Calculated properties

Compound  Symmetry  Theory  Formation energy [eV/atom]  observed
AgInSe2  Pna21  MACE-MPA-0 (machine-learned potential)  -0.44  AgInSe2 (I-42d): formation enthalpy = -241.8 kJ/mol, or -0.6265 eV/atom